r2SCAN+rVV10, from the Fermi surface gives Y4Sb3S (R-3m) an average unscreened plasma frequency of 3.01 eV.
r²SCAN gives a MgZnGa2(1 0 0) slab (Pnma) a γ_surf of 0.76 J/m².
r2SCAN, from the optical spectrum gives SrPt6P2 (Pa-3) a conduction-electron plasma energy of 1.94 eV.
HSE gives BiZnVO5 (P2_1/c) a calculated minimum direct band gap of 4.31 eV.
rev-vdW-DF2 gives Sb8S3 (R-3m) a magnetization M of 0.00 μ_B/atom.
PBE0 predicts that NaLiTe (Pnma) has a magnetization M of 0.00 μ_B/atom.
r2SCAN+rVV10 gives lead formate (P2_12_12_1) a shear elastic modulus of 14 GPa and a Young's modulus E of 38 GPa.
Kwant, on bands from HSE06 with spin-orbit coupling predicts that antiperovskite Ca3BiN (Pm-3m) has a forward peak current density of the tunnel junction of 4.7 log₁₀ of A/cm², a zero-bias tunneling resistance of -6.3 log₁₀ of Ω cm² and a tunneling current density at 0.3 V reverse bias of 6.3 log₁₀ of A/cm².
r2SCAN+U gives CoSn(PO4)2 (P2_1/m) a calculated minimum direct band gap of 2.73 eV and a calculated fundamental gap including spin–orbit effects of 2.70 eV.
HSE gives BaMnTe2 (Pnma) a calculated minimum direct band gap of 2.17 eV.
r²SCAN gives Y6Ni2Pt (Immm) a shear elastic modulus of 26 GPa and a Young's modulus E of 68 GPa.
r²SCAN gives orthorhombic NdCoO3 (Pnma) (remark: 4f moments left out) a magnetization M of 0.00 μ_B/atom.
r2SCAN+rVV10 predicts that an indium fluoride(01-18) slab (R-3c) has a γ_surf of 0.98 J/m².
r2SCAN+rVV10 predicts that CsCu3TiSe4 (P2_1/m) has a shear elastic modulus of 12 GPa and a Young's modulus E of 32 GPa.
r2SCAN+rVV10 predicts that a Mg2CdSeS2(1 0 0) slab (Cmc2_1) has a γ_surf of 0.58 J/m².
Boltzmann equation in r2SCAN+rVV10 predicts that Ge2Te3 (R-3m) (temperature: 300) (remark: relaxed again to a c axis 9% longer than its try's) has a mode-averaged phonon linewidth normalized by frequency at 300 K in r2SCAN with van der Waals corrections of 3.1 % and a fractional contribution of intermode tunnelling to κph at T = 300 K from the phonon Boltzmann equation in r2SCAN of 6.56 %.